We ran r2SCAN on BaHfNbO6Sr [F-43m, No. 216] and found that its magnitude of C_Q(O) is 0.509 MHz and its highest O NQR frequency is 0.151 MHz.
We ran r2SCAN+U on CrGaNiO4 [P4_122, No. 91] and found that its magnitude of C_Q(Ga) is 8.30 MHz, its highest Ga NQR frequency is 4.70 MHz, its zz component of the Cr electric-field-gradient tensor in its principal axis system is 0.55 ×10²¹ V/m², its chromium electric field gradient (EFG) asymmetry parameter is 0.67, its magnitude of C_Q(Cr) is 2.00 MHz and its highest Cr NQR frequency is 1.07 MHz.
We ran r2SCAN on Zr3Ti2In3 [P63/mcm] and found that its magnitude of C_Q(Ti) is 18.3 MHz, its highest Ti NQR frequency is 3.91 MHz, its zz component of the In electric-field-gradient tensor in its principal axis system is 10.4 ×10²¹ V/m², its indium electric field gradient (EFG) asymmetry parameter is 0.00, its magnitude of C_Q(In) is 195 MHz and its highest In NQR frequency is 32.5 MHz.
We ran r2SCAN on AsHfSbTi [P-6m2, No. 187] and found that its magnitude of C_Q(Ti) is 8.88 MHz, its highest Ti NQR frequency is 1.90 MHz, its zz component of the As electric-field-gradient tensor in its principal axis system is 2.23 ×10²¹ V/m², its arsenic electric field gradient (EFG) asymmetry parameter is 0.00, its magnitude of C_Q(As) is 16.8 MHz and its highest As NQR frequency is 8.39 MHz.
When Co2GaZr2 [Immm, No. 71] is calculated with r2SCAN, the magnitude of C_Q(Co) is 21.9 MHz, the highest Co NQR frequency is 4.65 MHz, the zz component of the Ga electric-field-gradient tensor in its principal axis system is 7.14 ×10²¹ V/m², the gallium electric field gradient (EFG) asymmetry parameter is 0.80, the magnitude of C_Q(Ga) is 29.5 MHz and the highest Ga NQR frequency is 16.2 MHz.
We ran r2SCAN on Au8Cu2Ga [C2/m, No. 12] and found that its magnitude of C_Q(Ga) is 20.4 MHz and its highest Ga NQR frequency is 10.4 MHz.
When BiMg4 [I4/m, No. 87] is calculated with r2SCAN, the magnitude of C_Q(Bi) is 153 MHz and the highest Bi NQR frequency is 25.4 MHz.
When KO6TaW [Ima2, No. 46] is calculated with r2SCAN, the magnitude of C_Q(Ta) is 753 MHz, the highest Ta NQR frequency is 157 MHz, the zz component of the W electric-field-gradient tensor in its principal axis system is 36.7 ×10²¹ V/m² and the tungsten electric field gradient (EFG) asymmetry parameter is 0.06.
When InMn2O5 [Cmcm, No. 63] is calculated with r2SCAN+U, the magnitude of C_Q(In) is 63.6 MHz and the highest In NQR frequency is 10.5 MHz.
We ran r2SCAN on Mg2Cu2Ga [Immm] and found that its magnitude of C_Q(Cu) is 26.6 MHz, its highest Cu NQR frequency is 14.9 MHz, its zz component of the Ga electric-field-gradient tensor in its principal axis system is 11.9 ×10²¹ V/m², its gallium electric field gradient (EFG) asymmetry parameter is 0.49, its magnitude of C_Q(Ga) is 49.2 MHz and its highest Ga NQR frequency is 25.6 MHz.
When C3H18N3Na3O9S3 [R-3, No. 148] is calculated with r2SCAN+rVV10, the magnitude of C_Q(S) is 33.9 MHz and the highest S NQR frequency is 18.3 MHz.
We ran r2SCAN on La4N2S [C2/m, No. 12] and found that its magnitude of C_Q(S) is 1.99 MHz and its highest S NQR frequency is 1.03 MHz.
We ran r2SCAN on AlGe2LaTi [I-4m2, No. 119] and found that its magnitude of C_Q(Ti) is 18.6 MHz, its highest Ti NQR frequency is 3.99 MHz, its zz component of the Al electric-field-gradient tensor in its principal axis system is 1.98 ×10²¹ V/m², its aluminum electric field gradient (EFG) asymmetry parameter is 0.00, its magnitude of C_Q(Al) is 7.01 MHz and its highest Al NQR frequency is 2.10 MHz.
When AlAs2Ni8 [Immm, No. 71] is calculated with r2SCAN, the magnitude of C_Q(As) is 18.1 MHz and the highest As NQR frequency is 9.94 MHz.
We ran r2SCAN on CuLu3Ru2 [P4/mmm, No. 123] and found that its magnitude of C_Q(Cu) is 16.5 MHz and its highest Cu NQR frequency is 8.26 MHz.
When CsMoO6Sb [Ima2, No. 46] is calculated with r2SCAN, the magnitude of C_Q(Mo) is 7.26 MHz, the highest Mo NQR frequency is 2.15 MHz, the zz component of the Sb electric-field-gradient tensor in its principal axis system is -6.51 ×10²¹ V/m², the antimony electric field gradient (EFG) asymmetry parameter is 0.32, the magnitude of C_Q(Sb) is 85.5 MHz and the highest Sb NQR frequency is 25.2 MHz.
We ran r2SCAN+rVV10 on Br4Cs2CuI2 [I4/mmm, No. 139] and found that its magnitude of C_Q(Cu) is 2.79 MHz, its highest Cu NQR frequency is 1.39 MHz, its zz component of the I electric-field-gradient tensor in its principal axis system is 136 ×10²¹ V/m², its iodine electric field gradient (EFG) asymmetry parameter is 0.00, its magnitude of C_Q(I) is 2254 MHz and its highest I NQR frequency is 676 MHz.
When AuCoTa [I4mm, No. 107] is calculated with r2SCAN, the magnitude of C_Q(Co) is 69.0 MHz and the highest Co NQR frequency is 14.7 MHz.
When GeMgNi2 [P6_3/mmc, No. 194] is calculated with r2SCAN, the magnitude of C_Q(Ni) is 8.29 MHz, the highest Ni NQR frequency is 4.14 MHz, the zz component of the Ge electric-field-gradient tensor in its principal axis system is 15.2 ×10²¹ V/m², the germanium electric field gradient (EFG) asymmetry parameter is 0.00, the magnitude of C_Q(Ge) is 71.9 MHz and the highest Ge NQR frequency is 12.0 MHz.
We ran r2SCAN on Au11BaIn [C2/m, No. 12] and found that its magnitude of C_Q(In) is 175 MHz and its highest In NQR frequency is 28.9 MHz.
When SrCaZr2O6 [Cmmm] is calculated with r2SCAN, the magnitude of C_Q(Ca) is 4.15 MHz, the highest Ca NQR frequency is 0.831 MHz, the zz component of the Zr electric-field-gradient tensor in its principal axis system is 2.03 ×10²¹ V/m², the zirconium electric field gradient (EFG) asymmetry parameter is 0.51, the magnitude of C_Q(Zr) is 8.65 MHz and the highest Zr NQR frequency is 2.48 MHz.
When CrMnGa [I4mm] is calculated with r2SCAN, the magnitude of C_Q(Mn) is 7.59 MHz, the highest Mn NQR frequency is 2.28 MHz, the zz component of the Ga electric-field-gradient tensor in its principal axis system is -2.26 ×10²¹ V/m², the gallium electric field gradient (EFG) asymmetry parameter is 0.00, the magnitude of C_Q(Ga) is 9.36 MHz and the highest Ga NQR frequency is 4.68 MHz.
We ran r2SCAN on K8Tl10Zn [P4/nnc, No. 126] and found that its magnitude of C_Q(Zn) is 0.017 MHz and its highest Zn NQR frequency is 0.005 MHz.
We ran r2SCAN+U on CaCuMg14O16 [Pmmm, No. 47] and found that its magnitude of C_Q(Cu) is 102 MHz and its highest Cu NQR frequency is 54.7 MHz.
When NiGe(BO3)2 [R-3] is calculated with r2SCAN+U, the magnitude of C_Q(Ge) is 2.82 MHz, the highest Ge NQR frequency is 0.470 MHz, the zz component of the B electric-field-gradient tensor in its principal axis system is 2.84 ×10²¹ V/m², the boron electric field gradient (EFG) asymmetry parameter is 0.00, the magnitude of C_Q(B) is 2.79 MHz and the highest B NQR frequency is 1.39 MHz.
We ran r2SCAN on EuGaAl3 [I4mm] and found that its magnitude of C_Q(Ga) is 1.89 MHz and its highest Ga NQR frequency is 0.943 MHz.
When NaAg2MnBr6 [R3] is calculated with r2SCAN+U+rVV10, the magnitude of C_Q(Mn) is 0.596 MHz and the highest Mn NQR frequency is 0.175 MHz.
When O12Sb4Zr [I4/mmm, No. 139] is calculated with r2SCAN, the magnitude of C_Q(Sb) is 156 MHz and the highest Sb NQR frequency is 44.3 MHz.
We ran r2SCAN on Hf3Zr2In [Cmmm] and found that its magnitude of C_Q(In) is 86.4 MHz and its highest In NQR frequency is 14.4 MHz.
When CoO5PaSr [C2/c, No. 15] is calculated with r2SCAN+U, the magnitude of C_Q(Co) is 155 MHz and the highest Co NQR frequency is 31.9 MHz.
When KBeScTe3 [Cmcm] is calculated with r2SCAN+rVV10, the magnitude of C_Q(Be) is 0.233 MHz, the highest Be NQR frequency is 0.134 MHz, the zz component of the Sc electric-field-gradient tensor in its principal axis system is 1.88 ×10²¹ V/m², the scandium electric field gradient (EFG) asymmetry parameter is 0.42, the magnitude of C_Q(Sc) is 9.99 MHz and the highest Sc NQR frequency is 2.10 MHz.
When TiRuPtGa [I-4m2] is calculated with r2SCAN, the magnitude of C_Q(Ru) is 52.6 MHz, the highest Ru NQR frequency is 15.8 MHz, the zz component of the Ga electric-field-gradient tensor in its principal axis system is 0.45 ×10²¹ V/m², the gallium electric field gradient (EFG) asymmetry parameter is 0.00, the magnitude of C_Q(Ga) is 1.87 MHz and the highest Ga NQR frequency is 0.936 MHz.